gas-phase negative ion formation via e⁻ + MoH2Cl2 → MoHCl2⁻ + H by B2GP-PLYP-D3(BJ)//ωB97X-D3(BJ) (remark: not checked against measurements) => reaction threshold energy from thermochemistry at 0 K 0.07 eV
gas-phase negative ion formation via e⁻ + AsOF → AsF⁻ + O by PBE0-D3(BJ)//ωB97X-D3(BJ) (remark: not checked against measurements) => reaction threshold energy from thermochemistry at 0 K 4.33 eV
reaction RuOBr(g) + e⁻ → RuBr⁺(g) + O(g) + 2e⁻ by B2GP-PLYP-D3(BJ)//ωB97X-D3(BJ) (remark: not checked against measurements; a ground state's spin is unsure) => reaction threshold energy from thermochemistry at 0 K 12.91 eV
gas-phase dissociative electron attachment e⁻ + MoF5(NHtBu) → MoF5 + NHtBu⁻ by B2GP-PLYP-D3(BJ)//ωB97X-D3(BJ) (remark: not checked against measurements) => reaction threshold energy from thermochemistry at 0 K 1.75 eV
gas-phase DEA channel TeCl(NH2) + e⁻ → TeCl + NH2⁻ by B2GP-PLYP-D3(BJ)//ωB97X-D3(BJ) (remark: not checked against measurements) => reaction threshold energy from thermochemistry at 0 K 1.67 eV
gas-phase negative ion formation via e⁻ + Nb(SiH3)Cl4 → Nb(SiH3)Cl3⁻ + Cl by ωB97M-V//ωB97X-D3(BJ) (remark: not checked against measurements) => reaction threshold energy from thermochemistry at 0 K 0.57 eV
gas-phase dissociative electron attachment e⁻ + Ru(CNMe) → Ru + CNMe⁻ (as loosely held pieces), CNMe: methyl isocyanide by B2GP-PLYP-D3(BJ)//ωB97X-D3(BJ) (remark: not checked against measurements; an atom's spin-orbit lowering may be too small) => reaction threshold energy from thermochemistry at 0 K 2.17 eV
gas-phase dissociative ionization e⁻ + Co(tBu-dad) → Co + tBu-dad⁺ + 2 e⁻, tBu-dad: 1,4-di-tert-butyl-1,4-diazabutadiene by PBE0-D3(BJ)//ωB97X-D3(BJ) (remark: not checked against measurements; a ground state's spin is unsure) => reaction threshold energy from thermochemistry at 0 K 10.23 eV